{"formula": "In3Sn", "sg": "Pm-3m", "xc": "r2SCAN+rVV10", "net magnetic moment μ [μB per atom]": 0.00}
{"formula": "ThCr2Si2-type BaPd2As2", "xc": "r2SCAN", "net magnetic moment μ [μB per atom]": 0.00}
{"formula": "YB2C3", "sg": "Cmmm", "xc": "r2SCAN", "net magnetic moment μ [μB per atom]": 0.00}
{"formula": "monoclinic NiCr2O7", "sg": "P21/c", "xc": "r2SCAN+U", "net magnetic moment μ [μB per atom]": 0.00}
{"formula": "orthorhombic BiAlMoO6", "sg": "Pna21", "xc": "r2SCAN+U", "net magnetic moment μ [μB per atom]": 0.00}
{"formula": "NaSrVSiO6", "sg": "F-43m", "xc": "r2SCAN", "net magnetic moment μ [μB per atom]": 0.00}
{"formula": "triclinic AlVO4", "sg": "P-1", "xc": "r2SCAN", "net magnetic moment μ [μB per atom]": 0.00}
{"formula": "tetragonal Tl2SnTe5", "sg": "I4/mcm", "xc": "r2SCAN+rVV10", "net magnetic moment μ [μB per atom]": 0.00}
{"formula": "tetragonal Hg7Se2", "sg": "P-4m2", "xc": "r2SCAN+rVV10", "net magnetic moment μ [μB per atom]": 0.00}
{"formula": "monoclinic BaBi3O4SeI", "sg": "Pm", "xc": "r2SCAN", "net magnetic moment μ [μB per atom]": 0.00}
{"formula": "tetragonal LiAgHg2CdTe4", "sg": "P-42m", "xc": "r2SCAN+rVV10", "net magnetic moment μ [μB per atom]": 0.00}
{"formula": "tetragonal Cs2ZnTiO4", "sg": "I-4", "xc": "r2SCAN", "net magnetic moment μ [μB per atom]": 0.00}
{"formula": "tetragonal Zr3GeO8", "sg": "I-42m", "xc": "r2SCAN", "net magnetic moment μ [μB per atom]": 0.00}
{"formula": "hexagonal NaPd3Tl4Pb", "sg": "P6/mmm", "xc": "r2SCAN", "net magnetic moment μ [μB per atom]": 0.00}
{"formula": "rhombohedral LiBi3Te2", "sg": "R-3m", "xc": "r2SCAN+rVV10", "net magnetic moment μ [μB per atom]": 0.00}
{"formula": "tetragonal Zr2Al5Si", "sg": "P-4m2", "xc": "r2SCAN", "net magnetic moment μ [μB per atom]": 0.00}